Simulation summary

Within r2SCAN ΔSCF, an O atom (neighbours Ga at 1.82 Å (which has 4 O), Ga at 1.86 Å (4 O), Zn at 2.02 Å (4 O); 2.41 Å from the defect) at an O vacancy (charge +2; the missing O was bonded to 3 Ga and 1 Zn; nearest metals Ga at 2.1 Å, Zn at 2.3 Å, Ga at 2.4 Å, Ga at 2.4 Å and Ga at 3.1 Å) in low-density amorphous InGaZnO4 (5.53 g/cm³) (remark: not checked against measurements; a learned potential made the glass; without the cell's charged background, about 0.2 eV higher per unit of positive charge) is found to have a ΔBE(O 1s) relative to the O mean in the defect-free film of 0.92 eV.
Within PBEsol ΔSCF on r2SCAN+rVV10 geometries, an O atom (in a molecule with no bond to the surface; bonded to H and O; accepting an H bond from O) of intact adsorbed H2O2 on α-cristobalite SiO2(101) with 4.9 single silanols per nm² (coverage 0.61 per nm²) (remark: not checked against measurements; less sure, as electrons probably drifted into a level that the hole pulls down) is found to have an O 1s XPS chemical shift vs. O bonded to both H and O in the free H2O2 molecule of -0.01 eV.